DFT results

compound & space group & method & result \\
\hline
C20H14N2 & P-1 & r²SCAN+rVV10 & shortest C–H distance 1.08 Å; nearest-neighbour C–C distance 1.21 Å; shortest C–N distance 1.33 Å \\
Sc$_6$Co$_2$Ru & Immm & r²SCAN & nearest-neighbour Co–Co distance 2.11 Å; shortest Sc–Co distance 2.52 Å; shortest Sc–Ru distance 2.65 Å \\
metatelluric acid & Pc & r²SCAN+rVV10 & shortest H–O distance 0.98 Å; shortest Te–O distance 1.91 Å \\
CrRuAs & Pnma & r²SCAN & shortest Ru–As distance 2.39 Å; shortest Cr–As distance 2.64 Å \\
C16H16NOP & P21 & r²SCAN+rVV10 & shortest C–H distance 1.08 Å; shortest C–N distance 1.36 Å; shortest C–O distance 1.36 Å; nearest-neighbour C–C distance 1.38 Å; shortest C–P distance 1.73 Å \\
neodymium arsenate & P2$_1$/c & r²SCAN & shortest As–O distance 1.68 Å; shortest Nd–O distance 2.44 Å \\
YCrMoO$_6$ & P-31c & r²SCAN+U & shortest Mo–O distance 1.92 Å; shortest Cr–O distance 1.98 Å; shortest Y–O distance 2.29 Å \\
V$_2$MnGa & Immm & r²SCAN & shortest V–Mn distance 2.58 Å; shortest Mn–Ga distance 2.61 Å \\
CuIn$_5$Se$_8$ & C2 & r²SCAN+rVV10 & shortest Cu–Se distance 2.42 Å; shortest In–Se distance 2.57 Å \\
KNaGa$_2$Cl$_8$ & R-3 & r²SCAN+rVV10 & shortest Ga–Cl distance 2.18 Å; shortest Na–Cl distance 2.79 Å; shortest K–Cl distance 3.49 Å \\
Rb$_3$Sr$_3$IrO$_8$ & R-3m & r²SCAN & shortest Ir–O distance 1.94 Å; shortest Sr–O distance 2.41 Å; shortest Rb–O distance 2.87 Å \\
La$_5$Rh$_2$Ge & I4/mcm & r²SCAN & shortest La–Rh distance 2.96 Å; shortest La–Ge distance 3.36 Å \\